{"formula": "substitutional Si on the W site next to Se vacancy in freestanding 2H-WSe2 monolayer", "xc": "r2SCAN+rVV10", "remark": "not checked against measurements", "binding energy (positive if they attract) (between neutral defects) [eV]": 1.45}